Calculations on Ta substituting for Ti in TiSi2 (P3212) (1 in 9) with r²SCAN yield a cell parameter a of 4.716 Å, a c of 6.557 Å, an avg. dopant–NN distance (10 neighbors) of 2.686 Å and a relative change in volume per atom of 0.336 %.